DFT results

Compound; Symmetry; Case; Method; Remark; Result
BaSrMgB2S6; Cm; ε_biax = +2% in the (100) plane; r²SCAN; -; "strain energy Es 5.729 meV per atom; average in-plane normal stress (+ tensile, − compressive) 2.015 GPa"
Zr2N2O; I4/mmm; +1.6% biaxial strain in (001), no Poisson relaxation; r²SCAN; -; "strain energy Es 8.545 meV per atom; average in-plane normal stress (+ tensile, − compressive) 4.923 GPa"
ZnTe; F-43m; +2.4% uniaxial strain along [001], other dimensions held; r²SCAN; -; "strain energy Es 3.456 meV per atom; uniaxial stress (+ tensile, − compressive) 1.690 GPa"
ordered Ba0.5Ca0.5As; P-6m2; +2% [1-100] uniaxial strain, lateral dimensions fixed; optB88-vdW; -; "strain energy Es 2.777 meV per atom; uniaxial stress (+ tensile, − compressive) 1.395 GPa"
SrCaSc4O8; F-43m; +2.25% biaxial strain in the (110) plane; PET-OMat-S (machine-learned potential); -; "strain energy Es 9.192 meV per atom; average in-plane normal stress (+ tensile, − compressive) 4.741 GPa"
Cd2HgSe3; Cc; ε_biax = -1.5% in the (001) plane; MACE-MPA-0 (machine-learned potential); -; "strain energy Es 3.011 meV per atom; average in-plane normal stress (+ tensile, − compressive) -1.064 GPa"
SnSi3; Pmmn; -0.75% biaxial strain in the (010) plane; GFN1-xTB (tight binding); -; "strain energy Es 1.180 meV per atom; average in-plane normal stress (+ tensile, − compressive) -1.034 GPa"
InGaN2; R3m; -1% biaxial strain in the (0001) plane; GFN1-xTB (tight binding); -; "strain energy Es 1.427 meV per atom; average in-plane normal stress (+ tensile, − compressive) -1.600 GPa"
MgNaAgSnS4; I-4; ε_[001] = +2.4%, uniaxial; GGA-PBEsol; -; "strain energy Es 0.904 meV per atom; uniaxial stress (+ tensile, − compressive) 0.518 GPa"
Cs2SeF2Cl4; I4/mmm; ε_[110] = +0.75%, uniaxial; LDA; -; "strain energy Es 0.082 meV per atom; uniaxial stress (+ tensile, − compressive) 0.160 GPa"
FeRu3Ga12; Amm2; ε_biax = +3.6% in the (001) plane; r²SCAN; -; "strain energy Es 30.30 meV per atom; average in-plane normal stress (+ tensile, − compressive) 7.462 GPa"
Mg8SeSTe6; Pm; -1% uniaxial strain along [010]; r²SCAN+D3(BJ); -; "strain energy Es 0.389 meV per atom; uniaxial stress (+ tensile, − compressive) -0.409 GPa"
SrMg2Bi2; I4/mmm; ε_biax = +2% in the (001) plane; PBEsol+D3; -; "strain energy Es 4.862 meV per atom; average in-plane normal stress (+ tensile, − compressive) 1.316 GPa"
hexagonal cadmium telluride; -; [11-20], [1-100] shear strain component = +3%; LDA; -; "strain energy Es 1.191 meV per atom; shear stress 0.376 GPa"
ordered Ge0.25Si0.75; P-4m2; ε_[100] = +0.8%, uniaxial; r²SCAN-L; -; "strain energy Es 0.753 meV per atom; uniaxial stress (+ tensile, − compressive) 1.302 GPa"
hexagonal GeSb4Te7; P-3m1; +1.5% uniaxial strain along [11-20]; LDA; -; "strain energy Es 1.328 meV per atom; uniaxial stress (+ tensile, − compressive) 0.934 GPa"
Ba3MoO6; C2/m; +1% biaxial strain in the (010) plane; PET-MAD-S 1.6 (machine-learned potential); -; "strain energy Es 1.692 meV per atom; average in-plane normal stress (+ tensile, − compressive) 1.568 GPa"
ordered Hg0.5Zn0.5Te; P-4m2; ε_biax = -3% in the (001) plane; Stillinger-Weber (force field); -; "strain energy Es 10.44 meV per atom; average in-plane normal stress (+ tensile, − compressive) -1.714 GPa"
Cu2CaGeTe4; I-42m; ε_biax = -1.6% in the (100) plane; LDA; -; "strain energy Es 1.330 meV per atom; average in-plane normal stress (+ tensile, − compressive) -0.449 GPa"
ordered HgSe0.75S0.25; Amm2; ε_[010] = -1.5%, uniaxial; GGA-PBEsol; -; "strain energy Es 0.771 meV per atom; uniaxial stress (+ tensile, − compressive) -0.552 GPa"
zirconium germanate; Cmmm; ε_biax = +1.6% in the (010) plane; AM05; -; "strain energy Es 10.52 meV per atom; average in-plane normal stress (+ tensile, − compressive) 9.411 GPa"
Hf2GaN; P63/mmc; +1.5% [1-100] uniaxial strain, lateral dimensions fixed; HISS; -; "strain energy Es 3.528 meV per atom; uniaxial stress (+ tensile, − compressive) 4.813 GPa"
silver diphosphide; P21/c; +2% biaxial strain in (100), no Poisson relaxation; GGA-PBEsol; -; "strain energy Es 8.282 meV per atom; average in-plane normal stress (+ tensile, − compressive) 3.484 GPa"
Cs2LiTlCl6; Fm-3m; ε_biax = +1% in the (001) plane; GGA-PBEsol; -; "strain energy Es 0.622 meV per atom; average in-plane normal stress (+ tensile, − compressive) 0.349 GPa"
KNa2LaI6; R3; ε_biax = +1.5% in the (0001) plane; GGA-PBEsol; -; "strain energy Es 0.943 meV per atom; average in-plane normal stress (+ tensile, − compressive) 0.238 GPa"
Pt4Pd3Si; I4/mmm; [110], [001] shear strain component = +1.12%; PET-OMat-S (machine-learned potential); -; "strain energy Es 0.363 meV per atom; shear stress 0.702 GPa"
B2Al4P5As; P3m1; ε_biax = -0.75% in the (0001) plane; AM05; -; "strain energy Es 1.204 meV per atom; average in-plane normal stress (+ tensile, − compressive) -1.437 GPa"
In3Al2P3As2; Imm2; +2% biaxial strain in (001), no Poisson relaxation; GGA-PBEsol; -; "strain energy Es 8.991 meV per atom; average in-plane normal stress (+ tensile, − compressive) 2.841 GPa"
RuIn3; P42/mnm; ε_biax = +1% in the (110) plane; r²SCAN; -; "strain energy Es 2.438 meV per atom; average in-plane normal stress (+ tensile, − compressive) 1.712 GPa"
ordered Hg0.2Zn0.8S; I-4; ε_biax = +0.8% in the (001) plane; Stillinger-Weber (force field); -; "strain energy Es 0.728 meV per atom; average in-plane normal stress (+ tensile, − compressive) 0.695 GPa"
ordered Mg0.25Cd0.75S; P3m1; ε_[0001] = +3%, uniaxial; PBEsol+D3(BJ); -; "strain energy Es 3.771 meV per atom; uniaxial stress (+ tensile, − compressive) 1.800 GPa"
Sc4In3N7; R3m; -4.5% [0001] uniaxial strain, lateral dimensions fixed; GGA-PBEsol; doubtful: two programs disagree under PBEsol; strain energy Es 29.25 meV per atom